Calculated properties

At the r2SCAN (CP2K, on a learned potential's structure) level, a Σ5(210) grain boundary in Ir with P at interstitial site 1 and H at interstitial site 2 (2-fold supercell) shows a grain boundary specific resistivity of 0.731 fΩ m².

At the PET-MAD (a learned potential) level, the interfacial Pt hop in Si(110)/SiO₂ (model G, O-Si⁴⁺-O path around site 40, θ(Si-O-Si) = 165° and 133°, strain ε = -0.1%) shows a total-energy change for the migration step of 2.98 eV and a migration energy of 2.98 eV.

At the HSE06 (CP2K, on relaxed structures) level, Li migration along O-Si⁴⁺-O at the Si(001)/SiO₂ interface under -1.5% strain (model B, around site 31, Si-O-Si angles 157° and 141°) shows a form. energy w.r.t. the atom in c-Si of -0.927 eV and a total-energy change for the migration step of 0.0653 eV.

According to BEEF-vdW (Quantum ESPRESSO), oxygen on Co(0001) at +3% strain has an O adatom adsorption energy (1/4 ML) of -2.73 eV, an energy of adsorption of additional oxygen from 1/4 up to 1/2 monolayer coverage of -1.96 eV, an adsorption energy of oxygen on increasing the coverage from 1/2 to 1 ML of -1.15 eV and an adsorbate-induced work function change at 1/4 ML of 0.54 eV.

According to the mean of r2SCAN and BEEF-vdW, O₂ on clean Ag(111) has an O₂ dissociation barrier of 0.90 eV and a dissociative chemisorption energy ΔE_diss of O₂ of -0.474 eV.

According to HSE06, the B diffusion step along the Si²⁺–O–Si⁴⁺ path across bridge #21 (150° angle at O) at the model B Si(001)–SiO₂ interface has a form. energy w.r.t. the atom in c-Si of 3.18 eV, a total-energy change for the migration step of 0.340 eV and a migration energy of 0.599 eV.

According to BEEF-vdW (Quantum ESPRESSO, free layers: 2, layers: 4, spin orbit: False), an oxygen adlayer on Ta(110) with the second metal layer replaced by Nb has an O adatom adsorption energy (1/4 ML) of -4.91 eV and an adsorbate-induced work function change at 1/4 ML of -0.25 eV.

According to kinetic Monte Carlo on the mean of r2SCAN and BEEF-vdW, O/Pt(111) at +2% strain after exposure to 300 L of O₂ at 600 K has an oxygen coverage of 0.21 ML.

At the PET-MAD (a learned potential) level, Mo Σ13(510) GB (×2 cell) + S_i (site 1) + O_i (site 2) shows an E_seg per defect of -2.50 eV and an excess volume of 0.490 Å.

According to the mean of r2SCAN and BEEF-vdW, O* on the Ni monolayer of Ni/Zn/Cu(111) with -2% applied strain has an O adatom adsorption energy (1/4 ML) of -2.29 eV, an energy of adsorption of additional oxygen from 1/4 up to 1/2 monolayer coverage of -1.45 eV, an adsorption energy of oxygen on increasing the coverage from 1/2 to 1 ML of 0.185 eV, an adsorbate-induced work function change at 1/4 ML of 0.52 eV, a ν⊥(O) at 1/4 ML of 493 cm^-1 and an energy to exchange the top two layers with adsorbed oxygen of -0.005 eV per atom.

At the PET-MAD (a learned potential) level, the Ge jump along Si⁴⁺–O–Si⁴⁺ (a-SiO₂, structure G, bridge 26, θ(Si–O–Si) = 131°) shows a total-energy change for the migration step of 0.0499 eV and a migration energy of 1.56 eV.

According to a tunnelling model on r2SCAN (VASP, relaxed, k points: 6), a-Ti₀.₅₀Si₀.₅₀/Si interface model 1 with B_Si in plane 5 (site 1, 4 Si in the first shell) has a log₁₀ of the contact resistance-area product in Ω·cm² of -9.34.